First-principles data

[HSE] S/2H-MoS2 (adatom on a free-standing monolayer, ε_xx = ε_yy = +4%) (remark: not checked against measurements): formation energy when neutral (from α-S) = 1.08 eV, formation energy when neutral (Mo-rich) = 2.47 eV, formation energy when neutral (S-rich) = 1.08 eV